When Al replacing Ga (AlGa) (9-fold site) in CaNiGa6 (No. 123) (1 of 24 replaced) is calculated with r2SCAN+SOC (remark: doubtful: it includes the strain energy of another functional's geometry), the energy of substitution is -0.17 eV.